DFT results

Crystal	System	Functional	Remark	Result
Au adatom on Co(0001)	-	transition-state theory on RPBE	the same calculation in r2SCAN+rVV10 missed its lab check on barriers; only a scale, as the barrier is under 3 kT	hop frequency per pathway in the easiest direction at 25 °C 5.5e+10 s⁻¹; hop frequency per pathway in the easiest direction at 100 °C 9.8e+10 s⁻¹; hop frequency per pathway in the easiest direction at 250 °C 1.9e+11 s⁻¹; hop frequency per pathway in the easiest direction at 400 °C 2.7e+11 s⁻¹
bare (11-20) face of AlN	neutral In atom on Al's site, lateral cell size 1.07 nm²	r2SCAN+rVV10	its k-points omit Γ, so the gap may be too wide	highest occupied level of the slab (with In in the third atomic layer, relative to vacuum) -6.08 eV; lowest unoccupied level of the slab (with In in the third atomic layer, relative to vacuum) -2.09 eV; highest occupied level of the slab (with In in the fourth atomic layer, relative to vacuum) -6.10 eV; lowest unoccupied level of the slab (with In in the fourth atomic layer, relative to vacuum) -2.10 eV